Calculated properties

HSE06-D3(BJ)//r²SCAN+rVV10 run on (001)-oriented monoclinic HfO2 with an aminated surface of 3.8 NH2 bridges and 3.8 OH bridges per nm², reaction O-H* + HfCl4 → O-HfCl3* + HCl at a full inhibitor layer of aniline (bound by aniline + NH2* → C6H6N* + NH3; 3.8 per nm²), simulation cell cross-section 1.06 nm² (remark: not checked against measurements; the slab has a lower form) finished: reaction energy (from the separated reactants to the separated products) = -0.24 eV
r²SCAN+rVV10 run on bare TiN(100), reaction Ru(tmm)(CO)3 → Ru(tmm)(CO)2* + CO* (Ru(tmm)(CO)3 = tricarbonyl(trimethylenemethane)ruthenium) at a full inhibitor layer of 1,2-ethanedithiol (bound by ethanedithiol → C2H5S2* + ½ H2; 3.4 per nm²), 1.78 nm² cell (remark: not checked against measurements; the reference layer relaxed to a lower form) finished: reaction energy (from the separated reactants to the adsorbed products) = 0.25 eV
r²SCAN+rVV10 run on clean W(110) surface, reaction MoF6 → MoF6* (between the inhibitors) at a full inhibitor layer of ethanol (bound by EtOH → C2H5O* + ½ H2; 6.7 per nm²), simulation cell cross-section 1.48 nm² (remark: not checked against measurements) finished: reaction energy (from the separated reactants to the adsorbed products) = -2.39 eV
r²SCAN+rVV10 run on clean Ru(0001) surface, reaction C3H7O* + H2O → iPrOH + OH* at a full inhibitor layer of isopropanol (bound by iPrOH → C3H7O* + ½ H2; 3.8 per nm²), simulation cell cross-section 1.57 nm² (remark: this method missed its lab check on layers' densities and losses; a structure isn't fully relaxed) finished: reaction energy (from the separated reactants to the adsorbed products) = -0.31 eV, reaction energy (from the separated reactants to the separated products) = 0.59 eV, desorption energy of the gaseous product = 0.89 eV
rev-vdW-DF2//r²SCAN+rVV10 run on clean Cu(111) surface, reaction C8H20NSi* → CH2* + C7H18NSi* at a full inhibitor layer of butyl(dimethylamino)dimethylsilane (bound by SiMe2(nBu)(NMe2) → SiC8H20N* + ½ H2; 1.3 per nm²), simulation cell cross-section 1.48 nm² (remark: r2SCAN+rVV10 missed its lab check on layers' densities and losses; other bonds change too; the products may lie far above their lowest places) finished: reaction energy (to the adsorbed products) = 1.15 eV
rev-vdW-DF2//r²SCAN+rVV10 run on amorphous SiO2 with 4.1 F per nm², reaction Ru(PhEt)(Et-chd) → Ru(PhEt)* + Et-chd (Ru(PhEt)(Et-chd) = (1-ethyl-1,4-cyclohexadiene)(ethylbenzene)ruthenium), 1.45 nm² cell (remark: not checked against measurements; a structure isn't fully relaxed; one patch of a glass that a learned potential made; the slab has a lower form) finished: reaction energy (from the separated reactants to the separated products) = 2.97 eV
r²SCAN+rVV10 run on H-capped silicon (100)-(2×1) surface, one H on each atom of the dimers, reaction Si-H* + NiCp2 → Si-Ni(C5H5)* + CpH (NiCp2 = bis(cyclopentadienyl)nickel), simulation cell cross-section 1.18 nm² (remark: not checked against measurements) finished: reaction energy (from the separated reactants to the adsorbed products) = 0.01 eV, reaction energy (from the separated reactants to the separated products) = -0.03 eV